Compound	Symmetry	Case	Method	Remark	Result
As_2O≡Ga• centre near the interface of Al<sub>2</sub>O<sub>3</sub> on Ga-terminated GaAs(001)	-	0.5 Å into the GaAs from interface 2, the lower cation-terminated (001) face of GaAs against Al2O3, total charge 0, reaction: Ga• + H2 → Ga-H + H	LC-ωPBE	one path at one site in one model; the released atom ends up bonded, not free; not checked against measurements	energy of the reaction-path starting point relative to the neutral dangling bond and H<sub>2</sub> at infinite separation 0.30 eV; energy of the transition state with respect to the neutral dangling bond plus free H<sub>2</sub> 0.95 eV; energy of the final state with respect to the neutral dangling bond plus free H<sub>2</sub> -0.05 eV; reaction energy referenced to isolated reactants, with the products fully separated 1.07 eV
an isolated pair of neutral Sc and Cs atoms	-	lowest electronic state found, relative to the separate atoms	scalar-relativistic LDA	not checked against measurements	pair interaction energy at an interatomic distance of 2 Å 4.126 eV; pair interaction energy at an interatomic distance of 2.2 Å 1.534 eV; pair interaction energy at an interatomic distance of 2.4 Å 0.333 eV; pair interaction energy at an interatomic distance of 2.6 Å -0.231 eV; pair interaction energy at an interatomic distance of 2.8 Å -0.525 eV; pair interaction energy at an interatomic distance of 3 Å -0.685 eV
2H-WS<sub>2</sub>	-	(C<sub>S</sub>–C<sub>S</sub>) defect complex, 2H polytype, at the measured lattice, charge 0, atom: S with 3 W at 2.40 Å, 3.2 Å from the defect	r2SCAN	-	S Bader charge q (ground state) -0.70 e; Δq<sub>Bader</sub>(S) relative to the pristine bulk -0.01 e
gas-phase dissociative electron attachment e⁻ + MoCl4(NCMe)2 → MoCl4(NCMe)⁻ + MeCN	-	NCMe: acetonitrile	B2GP-PLYP-D3(BJ)//ωB97X-D3(BJ)	not checked against measurements	0 K thermochemical limit for the reaction -1.76 eV
SiO<sub>2</sub>	P3<sub>1</sub>21	α-quartz structure, uniaxial strain perpendicular to the (10-10) plane, in-plane lattice parameters fixed	RPBE	-	true stress in tension at 21% strain 34.6 GPa; true stress in tension at 24% strain 38.2 GPa; true stress in tension at 27% strain 41.4 GPa; true stress in tension at 30% strain 43.3 GPa; true stress in tension at 30.8% strain 43.4 GPa
cyclo[CH(SiH)CHCHCHCH](ads) on CoSi<sub>2</sub>(111), Si-terminated	-	-	optB88-vdW//rev-vdW-DF2	the same calculation in rev-vdW-DF2 missed its lab check	ΔE<sub>f</sub> (vs. SiH<sub>4</sub>(g), CH<sub>4</sub>(g), H<sub>2</sub>(g)) 4.79 eV
monoclinic (P21/c) ZrO2 with Y on 6.25% of the cation sites and compensating vacancies on 1.56% of the O sites, with the dopants filling adjacent cation planes in turn, normal to the polar phase's b axis	-	stress-free, Zr30Y2O63 cell	LDA	-	short lattice constant of the pseudocubic cell 5.108 Å; intermediate pseudo-cubic cell parameter 5.189 Å; longest pseudocubic lattice constant 5.259 Å
isolated neutral Li–Fe atom pair	-	putative electronic ground state	scalar-relativistic r2SCAN	-	energy of the second-lowest electron configuration found relative to the lowest at r = 1.2 Å 0.79 eV; energy of the second-lowest electron configuration found relative to the lowest at r = 1.4 Å 0.84 eV; energy of the second-lowest electron configuration found relative to the lowest at r = 1.5 Å 0.67 eV; energy of the second-lowest electron configuration found relative to the lowest at r = 1.6 Å 0.52 eV; energy of the second-lowest electron configuration found relative to the lowest at r = 1.8 Å 0.32 eV; energy of the second-lowest electron configuration found relative to the lowest at r = 2 Å 0.19 eV
amorphous Al<sub>2</sub>O<sub>3</sub> with 7.2 OH per 100 Å² of surface	-	reaction O-H* + Ti(NMe2)4 → O-Ti(NMe2)3* + HNMe2 (Ti(NMe2)4 = tetrakis(dimethylamido)titanium), 1.11 nm² surface unit cell	rev-vdW-DF2//r2SCAN+rVV10	not checked against measurements; one patch of a glass that a learned potential made; other bonds change too; the slab has a lower form	reaction energy from the separated reactants to the separated products -1.76 eV
a free-standing (110) film of 8 cation layers cut from monoclinic (P21/c) ZrO2	-	in-plane lattice relaxed, with areas as cut, bare	PBEsol on r2SCAN+rVV10 geometries	not checked against measurements	surface energy σ (mean of both faces) 1.3 J/m²; relative energy ΔE referenced to monoclinic P21/c bulk 403.4 meV per cation; absolute vacuum-level difference between the two surfaces 0.00 eV
gaseous PhSH⁺	-	doublet, cation of: benzenethiol	ωB97X-D3(BJ)	-	lowest spin population on any one CH group from Hirshfeld analysis -0.03; highest Hirshfeld spin population on one CH group 0.25
monoclinic HfO<sub>2</sub>	-	Pd<sub>Hf</sub>, spin magnetic moments of 1 and 0 μB in charge states -1 and -2, respectively, metastable in charge state -1	HISS	a lower electronic state was found; such values missed their lab check	structural relaxation energy of the q = -1 state from the atomic positions of the q = -2 state 1.08 eV; mean number of phonons emitted (Huang–Rhys factor) on relaxing in charge state -1 from the charge -2 geometry 49; 1D effective phonon energy ħΩ, charge -1, -1/-2 CCD 17 meV; structural relaxation energy of the q = -2 state from the atomic positions of the q = -1 state 1.82 eV; mean number of phonons emitted (Huang–Rhys factor) on relaxing in charge state -2 from the charge -1 geometry 71; 1D effective phonon energy ħΩ, charge -2, -1/-2 CCD 23 meV
non-crystalline InGaZnO<sub>4</sub>	-	Zn atom (bonded to 5 O; to 4 O without the defect; 3.90 Å from the defect) at interstitial H (charge -1; as a hydroxyl; nearest metals Zn at 2.4 Å, Zn at 2.6 Å, In at 2.8 Å, In at 2.8 Å and In at 2.9 Å)	HSE06 on r2SCAN geometries	such values missed their lab check; a learned potential made the glass; it may ionize in a larger cell; metals trap two of the electrons, and in HSE06 such forms are almost never as stable as charge +1	⁶⁷Zn C_Q -21.4 MHz
zircon-type HfSiO<sub>4</sub>	-	Ga<sub>Hf</sub>	DD-RSH-CAM	a further charge may be stable; this method missed its lab check	highest stable charge state 1 e; lowest stable charge state -3 e
removal of one fluorine atom from an isolated CdF<sub>2</sub> molecule to leave CdF	-	-	PBE0-D3(BJ)//ωB97X-D3(BJ)	not checked against measurements	bond dissociation energy (BDE) at 0 K 4.29 eV
layered hexagonal (held flat) Al0.75Sc0.25N with Y on 4.17% of the cation sites	-	stress-free, one quasi-random Al34Sc12Y2N48 cell	PBEsol	not checked against measurements	a lattice parameter 3.427 Å; lattice parameter c 4.296 Å
gaseous Zr(OH)4	-	name: tetrahydroxozirconium	binary-encounter-Bethe (BEB) theory on Hartree-Fock orbitals with an ωB97M-V threshold	not checked against measurements; Hartree-Fock's electronic state may differ from DFT's	maximum total electron-impact ionization cross section 11.4 Å²; electron kinetic energy at the ionisation cross-section peak (E<sub>peak</sub>) 92 eV
β-Si<sub>3</sub>N<sub>4</sub>	P6<sub>3</sub>/m	C<sub>Si</sub>, charge -1, spin 1/2, about C1 symmetry, nucleus: Si with 4 N at 1.72 to 1.75 Å, 2.72 Å from the atom with the most spin	HSE06	this charge is never the stable one; the isotropic part lacks core polarization	isotropic ²⁹Si hyperfine parameter A<sub>iso</sub> -48.1 MHz; anisotropic part b of the silicon-29 hyperfine interaction (where A∥ = a + 2b) -2.37 MHz
V_O near the Si<sub>4</sub>O<sub>5</sub>N<sub>2</sub>/Si(001) interface	-	within a-Si<sub>4</sub>O<sub>5</sub>N<sub>2</sub>, 1.5 Å beyond interface 1, first shell of 2 Si	TASK	one site in one model; shallow levels aren't counted	thermodynamically stable charge state across the entire band gap of Si 0.00 e
the aqueous cleavage of the Si-B bond of Si(OH)3-BH3⁻ (a cluster model of boron-doped silicon) by HF	-	3 further explicit waters, etchant at 1 mol/L, direct path with no adduct	r2SCAN-D4/SMD//B3LYP-D4	this method missed its lab check	reactant-complex free energy at 25 °C, referenced to the free reactants 6.4 kJ mol⁻¹; G<sub>rel</sub> of the first TS (H transfer) at 25 °C, referenced to the free reactants 58.5 kJ mol⁻¹; Gibbs free energy of the intermediate (bond intact) relative to the separated reactants at 25 °C -1.5 kJ mol⁻¹; Gibbs energy of the second transition state relative to the separated reactants (Si-F forms and Si-B breaks, 25 °C) 27.5 kJ/mol; relative free energy of the product complex (PC) at 25 °C, with the sum of the isolated reactants set to zero -113.2 kJ mol⁻¹
W substituting for Ga together with added F near the amorphous SiO<sub>2</sub>/amorphous InGaZnO<sub>4</sub> interface (structural model 2)	-	d<sub>int</sub> = 4.0 Å (in a-InGaZnO<sub>4</sub>, from interface #1)	HSE06	one site in one model; includes a wider rearrangement of the stack; an unsure charge correction; not checked against measurements	binding energy relative to interstitial F 7.0 Å into amorphous InGaZnO<sub>4</sub>, bound positive, Fermi level at the amorphous InGaZnO<sub>4</sub> valence band edge -2.14 eV; F dissociation energy to interstitial F 7.0 Å into a-InGaZnO<sub>4</sub>, E<sub>F</sub> at mid-gap of a-InGaZnO<sub>4</sub> 0.94 eV; E<sub>b</sub> (positive if bound) vs. interstitial F 7.0 Å into amorphous InGaZnO<sub>4</sub>, E<sub>F</sub> at the conduction band minimum of amorphous InGaZnO<sub>4</sub> 0.94 eV
wurtzite AlN co-doped with Ca (16.7% of cation sites) and Ti (16.7% of cation sites)	-	(0001) film, biaxial strain ε = -1%, one quasi-random cation arrangement in an Al<sub>32</sub>Ca<sub>8</sub>Ti<sub>8</sub>N<sub>48</sub> cell	r2SCAN+rVV10	-	mean basal-plane Born effective charge of Al (⊥ c) 2.66 e; Z*<sub>33</sub>(Al), mean, with axis 3 along c 2.77 e; mean basal-plane Born effective charge of Ca (⊥ c) 2.22 e; Z*<sub>33</sub>(Ca), mean, with axis 3 along c 2.28 e; mean basal-plane Born effective charge of Ti (⊥ c) 3.39 e; Z*<sub>33</sub>(Ti), mean, with axis 3 along c 3.56 e
amorphous In-Ga-Zn-O (In:Ga:Zn = 1:1:2)	-	O atom (of a hydroxyl; neighbours In at 2.17 Å (which has 5 O), Zn at 2.26 Å (6 O), In at 2.27 Å (5 O); H at 0.971 Å; 0.97 Å from the defect) at interstitial H (charge +1; as a hydroxyl; nearest metals In at 2.5 Å, In at 2.6 Å, Zn at 2.7 Å, In at 2.8 Å and Zn at 2.8 Å)	LAK ΔSCF on r2SCAN geometries	a learned potential made the glass; without the cell's charged background, about 0.2 eV higher per unit of positive charge	ΔE<sub>B</sub>(O 1s) with respect to the pristine-film O average 1.50 eV
the gas-phase dissociative ionization e⁻ + BMe2(SiCl3) → BMe(SiCl3)⁺ + CH3 + 2 e⁻	-	-	B2GP-PLYP-D3(BJ)//ωB97X-D3(BJ)	not checked against measurements	0 K thermochemical limit for the reaction 11.22 eV
TiSi<sub>2</sub>	Fddd	Mg<sub>Ti</sub>, element-rich limits at μ<sub>i</sub> = μ<sub>i</sub>(pure element) or where a vacancy formation energy reaches zero, other compounds neglected	optB86b-vdW on r2SCAN geometries	not checked against measurements	Mg impurity formation energy in the Ti-rich limit, referenced to bulk Mg 2.91 eV; Mg impurity formation energy in the Si-rich limit, referenced to bulk Mg 1.26 eV
r-TiO<sub>2</sub> (rutile phase)	-	(110) film clamped to the lattice of SnO2, space group Ima2	PBEsol	not checked against measurements	wavenumber of the lowest-lying optic mode at the Brillouin-zone centre (24-atom cell, no LO–TO splitting) 48 cm-1; maximum optical phonon frequency at Γ (24-atom cell, LO–TO splitting neglected) 828 cm-1
free-standing h-BN monolayer with one six-membered ring removed, plus one Hf adatom	-	relaxed adsorbed position, 66 atoms per periodic cell of the sheet	HSE06+rVV10 on r2SCAN+rVV10 geometries	-	HOMO energy relative to the vacuum level on the atom's side -5.00 eV; lowest unoccupied eigenvalue aligned to the electrostatic vacuum potential on the atom's side -3.23 eV
amorphous TiO<sub>2</sub> with 4.1 OH per 100 Å² of surface	-	H2O adsorbed on a full inhibitor layer of acetylacetone (enol) (bound by Hacac + OH* → C5H7O2* + H2O; 2.0 per nm²), 1.46 nm² surface unit cell	r2SCAN+rVV10	one patch of a glass that a learned potential made	shortest distance from the molecule's O to the surface's H 1.68 Å; shortest distance from the molecule's H to the surface's O 1.81 Å; net Bader charge on the adsorbed molecule 0.02 e
Al3Ta	I4/mmm	interstitial C, D022 structure	r2SCAN + defect scattering theory	not checked against measurements; only the initial slope, as a whole at.% may add far less; may not be converged with the cell's size; spin-orbit coupling would change it	Δρ<sub>0</sub>,avg/c in the dilute limit 85.0 μΩ cm per at.%; dilute-limit defect resistivity per at.% for current along a 89.8 μΩ cm per at.%; residual resistivity increase per at.% of defects along [001], dilute limit 75.2 μΩ cm per at.%
inward diffusion of O at the Si-terminated NiSi2(111) surface	-	2.0 O atoms/nm², from its most stable site up to 2.58 Å deep to that 2.58 to 5.16 Å deep	r2SCAN+rVV10 + harmonic transition-state theory on rescaled rev-vdW-DF2 geometries and vibrations	not checked against measurements	log10 k (k in s⁻¹) at 200 °C -1.1; log10 k (k in s⁻¹) at 300 °C 1.3; log10 k (k in s⁻¹) at 400 °C 3.1
AlN(10-10), bare before modification, with each of 1.1 N per nm² replaced by 3 Br	-	reaction N(surface) + 3/2 Br2(g) → 3 Br(surface) + 1/2 N2(g), surface unit cell of 0.93 nm²	r2SCAN+rVV10	not checked against measurements	mean reaction energy between zero coverage and this coverage -5.78 eV
Gd/Ta co-substituted Pca2₁ HfO<sub>2</sub> (Gd on 12.5% of cation sites, Ta on 12.5% of cation sites)	-	zero stress, one Hf<sub>24</sub>Gd<sub>4</sub>Ta<sub>4</sub>O<sub>64</sub> special quasirandom structure (SQS)	LDA	-	mean strain-clamped static permittivity, electronic plus ionic 22.9; κ along the long axis a (static, fixed strain) 20.3; constant-strain static dielectric constant, b-axis component 25.5; ε<sub>33</sub>^S (static, polar axis c) 22.7